We ran DFT (PBEsol) on monoclinic GaAlInB5N8 (space group Pm) and found that its unit-cell parameter a is 4.767 Å, its lattice parameter b is 2.783 Å, its c is 9.902 Å, its density ρ is 4.774 g/cm3, its average nearest-neighbor distance is 1.626 Å and its conventional unit cell angle β is 90.01 deg.